Crystal	Case	Method	Result
(Sr, Ti)-codoped w-GaN with Sr on 8.33% and Ti on 8.33% of cation sites	no applied stress, one quasirandom Ga40Sr4Ti4N48 supercell, lowest-energy route found for polarity inversion of 48 f.u., path unconstrained	r2SCAN+rVV10	V_TS per cation 24.39 Å³; axial ratio c/a of the saddle-point configuration 1.610; computed energy band gap (at the transition state) 1.73 eV
Ga0.75Sc0.25N in the NaCl (B1) structure containing 2.08% yttrium on the metal sites	cell and ions relaxed to zero stress, single Ga35Sc12YN48 SQS cell	r2SCAN+rVV10	crystal volume per cation-sublattice site 19.97 Å³
polar orthorhombic (Pca21) Hf0.5Zr0.5O2 with Ge on 6.25% of the cation sites	(001) film, -2% biaxial strain, one Hf15Zr15Ge2O64 SQS	r2SCAN+rVV10	crystal volume per cation-sublattice site 32.52 Å³; average anion off-centering along the polar direction, relative to the fluorite sites 0.265 Å; average biaxial film stress σ_f (compressive negative) -9.1 GPa
polar orthorhombic (Pca21) ZrO2 with V on 12.5% of the cation sites and compensating vacancies on 3.12% of the cation sites	stress-free, one quasi-random Zr27V4O64 cell, uniform polarization reversal with the polar and spacer layers swapping roles	r2SCAN+rVV10	V_TS per cation 34.10 Å³; computed energy band gap (at the transition state) 1.95 eV
tetragonal (P42/nmc) ZrO2 with La on 6.25% of the cation sites and compensating vacancies on 1.56% of the O sites, with the dopants filling adjacent cation planes in turn, normal to the polar phase's c axis	stress-free, Zr30La2O63 cell	r2SCAN+rVV10	crystal volume per cation-sublattice site 34.13 Å³
wurtzite GaN alloyed with In at 25% of the cation sites	cell and ions relaxed to zero stress, single Ga36In12N48 SQS cell	r2SCAN+rVV10	crystal volume per cation-sublattice site 24.49 Å³; lattice parameter ratio c/a 1.623; average internal cell parameter u, in units of c 0.3777
Sc:ZrO2 in the antipolar Pbca phase, 6.25 cation% Sc, with compensating V_O on 1.56% of O sites	film constrained in plane to the (001) net of the polar phase, biaxially strained by 0%, own lowest-energy orientation, alloy modeled by one Zr30Sc2O63 SQS	r2SCAN+rVV10	crystal volume per cation-sublattice site 33.55 Å³; average biaxial film stress σ_f (compressive negative) -1.0 GPa
Pca2₁ ZrO2 with Lu on 12.5% and Ta on 12.5% of the cation sites	cell and ions relaxed to zero stress, single Zr24Lu4Ta4O64 SQS cell	r2SCAN+rVV10	crystal volume per cation-sublattice site 33.85 Å³; average anion off-centering along the polar direction, relative to the fluorite sites 0.287 Å